Computed values

compound, symmetry, functional, mean electron effective mass [m_e]
potassium strontium niobium oxide KSr2Nb3O10, #123, AM05, 0.40